Calculated properties

formula & symmetry & system & theory & remark & result & experimental value \\
\hline
Co3Ir & Pmm2 & - & AM05 & - & density of states within about 0.2 eV of the Fermi level 1.152 states/eV per atom; mean Fermi velocity 2.688 10⁵ m/s; spin polarisation near the Fermi level -7.64 %; largest spin moment on one atom 1.710 μB & - \\
Fe2 Si2 Y1 & I4/mmm & - & PET-MAD-S 1.6 (machine-learned potential) & - & shear modulus (Hill average) 73.91 GPa; Young's modulus (Hill average) 187.1 GPa; elastic constant C11 249.7 GPa; elastic constant C12 80.95 GPa; elastic constant C13 88.71 GPa; elastic constant C33 188.6 GPa & - \\
NaLiBa2As2 & P-62m & - & PBE & - & density 4.252 g/cm³; mean distance to the nearest neighbour 3.118 Å; lattice constant a 8.049 Å; lattice constant c 9.490 Å; mean distance from the As site to its 9 nearest neighbours 3.254 Å & - \\
Fe6CoPt & P4/mmm & +3% biaxial strain in the (001) plane & EAM (force field) & - & energy relative to the unstrained cell 14.08 meV/atom; mean in-plane stress, positive in tension 6.521 GPa & - \\
ordered PtS$_{0.5}$Se$_{1.5}$ & Pm & - & PW91 & - & computed band gap 0.00 eV & - \\
AuHgPbP2 & Cm & -3.6% uniaxial strain along [001] & PBEsol & - & lattice constant a 11.44 Å; lattice constant b 3.240 Å; lattice constant c 12.10 Å; density 10.21 g/cm³; mean distance to the nearest neighbour 2.470 Å; shortest distance from Pb to its first shell of neighbours 2.914 Å & - \\
ordered ZrSe$_{0.5}$Te$_{1.5}$ & P$\bar{6}$m2 & P3m1-type order, 15% pairs of dissimilar atoms & PBE+D3(BJ) & - & density of states within about 0.4 eV of the Fermi level 0.501 states/eV per atom; energy relative to the P3m1 order with 20% unlike pairs 11.84 meV/atom & - \\
In4Se3S & P3m1 & - & PET-OMat-S+D3(BJ) (machine-learned potential) & - & formation energy -0.51 eV per atom & - \\
Cd1 Ga4 O8 Zn1 & F$\bar{4}$3m & - & PBE & - & computed band gap 2.09 eV & - \\
GeSi2N4 & Pm & +1.5% uniaxial strain along [100] & HSE06@PBE & - & computed smallest direct gap 5.308 eV & - \\
Au1 Cu1 Sn2 & Pnnm & under biaxial strain of +3% in the (100) plane & PBE & - & computed band gap 0.00 eV & - \\
O3 W1 & Pm$\bar{3}$m & -1.5% uniaxial deformation along [001] & PBE & doubtful & mean electron effective mass 0.24 electron masses & unstrained O3 W1 (P21/c): electron mass 0.9 m_e (298 K, approximate value) \\
La1 Mg4 Na1 P4 & P2/m & - & PBEsol & without LO-TO splitting & highest zone-center phonon frequency 344 cm⁻¹ & - \\
In1 Mg1 Ru1 Zr1 & P4mm & -1.5% uniaxial deformation along [110] & PBE & - & density of states within about 0.2 eV of the Fermi level 0.529 states/eV per atom; mean Fermi velocity 4.144 10⁵ m/s & - \\
zinc blende Si$_{0.5}$Ge$_{0.5}$ & F$\bar{4}$3m & under biaxial strain of +3.6% in the (110) plane & PBE & - & lowest optical phonon at the zone centre (negative if imaginary) 365.7 cm⁻¹ & - \\
Ge1 O6 Si2 & C222 & under biaxial strain of -0.5% in the (001) plane & PBE & - & energy relative to the unstrained cell 0.353 meV/atom; mean in-plane stress, positive in tension -0.582 GPa & - \\